[HSE06] Ca4Sr3, (101)-oriented film, film thickness ~9 Å, {710}-oriented with respect to the parent cubic axes, La in place of the outermost Ca (remark: doubtful: this k-mesh is coarse for a metal): work function = 2.7 eV
[r2SCAN] Fe2LaPN [Cmcm], Se_{P}, 1-in-6 replacement (remark: doubtful: the cells may be in different spin or electronic states, so their differences needn't come from the stated change): net spin moment of the cell = 29.59 μB
[PBEsol] AlGa3Zn4Ca2 [P-4m2], Li_{Zn} (site 2 of 3), 1-in-16 replacement: density of states within about 0.4 eV of the Fermi level = 0.353 states/eV per atom
[r2SCAN] Sr4Se3Te [I4/mmm]: bulk modulus = 42 GPa
[HSE06] Si2CGe [C2/m] (remark: doubtful: it includes the strain energy of another functional's geometry): formation energy = 0.4 eV/atom
[r2SCAN] BaPd4BiP2 [P4/mmm], Pb substituting for Bi, 1 in 4: density of states within about 0.4 eV of the Fermi level = 0.587 states/eV per atom
[r2SCAN] Nb5Ta3C4N4 [Cm], P_{N} (site 4 of 4), 1-in-12 replacement: substitution energy = 2.8 eV
[r2SCAN+D3(BJ)-ATM] Zn2Hg2STe3 [Cm], Te_{Hg} (q = 0) (next to 2 S and 2 Te), relative to the pure elements, supercell of 32 atoms (remark: doubtful: it includes the strain energy of another functional's geometry): formation energy = 1.6 eV
[vdW-DF-C09] Zr2Nb3Fe [R-3m]: density of states within about 0.4 eV of the Fermi level = 0.950 states/eV per atom
[r2SCAN] InPd2U2 (100) [P4/mbm], film thickness 3.7 Å: work function = 3.6 eV
[TM] PdPt2Te6 (10-10) [P-31m], film thickness 12.1 Å: work function = 4.8 eV
[r2SCAN+SOC] WNb4Ge3 [I4/mcm]: computed band gap = 0.0 eV
[SG4] Co3Si3Ge [Cm]: density of states within about 0.4 eV of the Fermi level = 0.757 states/eV per atom
[r2SCAN] Al3FeLa3Si2 [P31m], V_{Al} (q = 0), 27-atom simulation cell: density of states within about 0.4 eV of the Fermi level = 0.456 states/eV per atom, spin polarisation near the Fermi level = -5.06 %, net spin moment of the cell = 6.477 μB, largest spin moment on one atom = 2.582 μB
[PBEsol] AgIrMoW [Pmm2]: bulk modulus = 257 GPa
[HISS] Hg2CdTe3 (100) [I-4m2], film thickness 6.9 Å (remark: doubtful: it includes the strain energy of another functional's geometry): surface energy = 0.2 J/m2
[r2SCAN] PdTe5 (100) [P2/m], film thickness 5.1 Å: surface energy = 0.3 J/m2
[HSE06+D3(BJ)] Sn2V2NbS10 [P-3m1], Bi_{Sn}, 1-in-6 replacement (remark: doubtful): net spin moment of the cell = 6.119 μB
[PBEsol] MgCdSe2 [R-3m], (11-20) surface, 7.9 Å film: electron affinity = 4.5 eV
[TPSS] BaAlGa3O7 [P63] (remark: doubtful: it includes the strain energy of another functional's geometry): energy of mixing from BaGa4O7 and BaAl4O7 in the P63/m structure = -6.734 meV/atom
[HSE06] YbBr2 (110) [Pnnm], film thickness 9.3 Å (remark: doubtful: two programs disagree under PBEsol; 4f levels left out): ionization energy = 8.1 eV
[PBEsol] La4BBrCl4 (100) [C2/m], film thickness 8.6 Å: surface energy = 0.1 J/m2
[PBEsol] In4Pd3Pt [R3]: density of states within about 0.4 eV of the Fermi level = 0.298 states/eV per atom
[r2SCAN] Ir4Sr3Ba [Pm]: density of states within about 0.4 eV of the Fermi level = 0.500 states/eV per atom, energy of mixing from BaIr and SrIr in the Pnma structure = 4.322 meV/atom
[r2SCAN] MgY2Ag [Fm-3m]: density of states within about 0.4 eV of the Fermi level = 0.887 states/eV per atom
[r2SCAN+D3(BJ)] SnTi2Hf2S10 [C2/m], two-dimensional (2D) nanosheet, thickness of 2 layers: mean distance to the nearest neighbour = 2.464 Å, height between the outermost atoms = 8.805 Å, mean spacing of the layers = 5.842 Å
[HSE06] CdHgTe2, (001) film, about 12 Å thick (on the ordered crystal's own axes), with Se for the outermost Te: computed band gap = 1.3 eV
[HSE06] CdBe2Se3 (010) [Fdd2], film thickness 17.4 Å: ionization energy = 6.2 eV
[PET-MAD-S 1.6 (machine-learned potential)] Sc8Te9Se3 [Pm]: bulk modulus = 41 GPa
[PBEsol] PtRh2 [I4/mmm]: density of states within about 0.2 eV of the Fermi level = 1.517 states/eV per atom, mean Fermi velocity = 4.410 10⁵ m/s
[LDA] Sc3Se2S [Immm], (001) surface, 22.8 Å film: work function = 3.5 eV
[r2SCAN] InGeGaTe3 [P3m1]: density of states within about 0.4 eV of the Fermi level = 0.363 states/eV per atom